compound	space group	case	functional	remark	result
cubic Mn2CoSn	F-43m, No. 216	+2% (111) biaxial strain, out-of-plane dimension fixed	DFT-r2SCAN	doubtful: the run may have ended in a false, metastable or unconverged electronic or spin state	spin polarization near the Fermi level 90.12 %; maximum local spin moment 3.946 Bohr magnetons
TiCoGe	P-62m	+3.6% biaxial strain in the (0001) plane	WC	-	spin polarization near the Fermi level 4.30 %; maximum local spin moment 0.473 Bohr magnetons
tetragonal IrPtRu2Ni4Si4	I4mm, No. 107	-	DFT-r2SCAN	-	spin polarization near the Fermi level -27.88 %; maximum local spin moment 0.824 Bohr magnetons
tetragonal MoNi	P4/mmm, No. 123	lattice parameters set to MoIr values	DFT-HSE06	-	spin polarization near the Fermi level 18.90 %; maximum local spin moment 0.844 Bohr magnetons
trigonal Au2CrO2	P-3m1, No. 164	(0001) in-plane biaxial strain of +0.5%	r²SCAN+rVV10	-	spin polarization near the Fermi level 85.44 %; maximum local spin moment 2.413 Bohr magnetons; strain-induced change in total energy 0.567 meV/atom; average in-plane normal stress (+ tensile, − compressive) 1.469 GPa
orthorhombic Eu2Co4AsP3	Amm2, No. 38	-	DFT-PBEsol	-	spin polarization near the Fermi level 59.30 %; G_VRH 76.59 GPa; aggregate Young's modulus Y (VRH) 186.0 GPa; maximum local spin moment 6.622 Bohr magnetons; Voigt-Reuss-Hill Poisson ratio ν_VRH 0.214; polycrystalline longitudinal elastic wave velocity v_l 5.102 km/s
tetragonal Sc3Co2Ga	P4/mmm, No. 123	-	DFT-HSE06	doubtful	spin polarization near the Fermi level 30.26 %
orthorhombic Ta2NbVS8	Pmm2, No. 25	-	r²SCAN+rVV10	doubtful	spin polarization near the Fermi level -33.82 %
rhombohedral WCu5	R32, No. 155	lattice parameters set to WPt5 values	DFT-PBEsol	-	spin polarization near the Fermi level 25.04 %; maximum local spin moment 0.693 Bohr magnetons
hexagonal VFeSb	P63/mmc, No. 194	uniaxial strain ∥ [1-100]: -1.5%	MS-PBEl	doubtful	spin polarization near the Fermi level 22.42 %; maximum local spin moment 1.075 Bohr magnetons
cubic NiPt3	Pm-3m, No. 221	lattice parameters set to TaPt3 values	r²SCAN-L	doubtful	spin polarization near the Fermi level -44.97 %
tetragonal InMnSn	P4/nmm, No. 129	-	DFT-HSE06	doubtful	spin polarization near the Fermi level 5.15 %